DFT results

Formula	Space group	Case	Method	Result
chalcopyrite CuBSe2	I-42d	Zn substituting for B, 1 in 8	r²SCAN	cell parameter a 5.319 Å; lattice parameter c 9.881 Å; mean dopant–neighbour distance over the 4 closest atoms 2.375 Å; ΔV/V (per-atom volumes) 3.373 %
Pt5AlSi	P4/mmm	neutral Si-site vacancy, 28-atom simulation cell	r²SCAN	average outward breathing displacement of the defect's nearest neighbours -0.054 Å; greatest distance moved by any host atom 0.056 Å
As2SSe2	R-3m	2D sheet, number of layers: 2	HSE06+D3	electron affinity 4.4 eV
Co2CuSn4	R-3m	(10-11) facet, 7.0 Å thin film	r2SCAN+rVV10	surface formation energy 1.2 J/m^2